Simulation summary

Compound	Case	Method	Remark	Electronic reaction energy ΔE$_r$ [eV]	Δ$_r$G at 200 °C, p$_i$ = 1 bar for every gas [eV]	Δ$_r$G at 300 °C, p$_i$ = 1 bar for every gas [eV]	Δ$_r$G at 400 °C, p$_i$ = 1 bar for every gas [eV]
the reaction MoBr4(g) + 2 CH3CH(CH3)OH(g) → Mo(s) + 2 CH3C(CH3)O(g) + 4 HBr(g)	-	RPBE//rev-vdW-DF2	this method missed its lab check, putting depositions too far uphill	2.22	-0.31	-0.73	-1.15
the reaction Ru(CH2CHCH2)2(cod)(g) + 3 CH3CH2OH(g) → Ru(s) + 14/3 CH3CHCH2(g) + 3 CH3CHO(g)	cod: 1,5-cyclooctadiene	rev-vdW-DF2	this method missed its lab check, putting depositions too far uphill	1.26	-2.97	-3.75	-4.52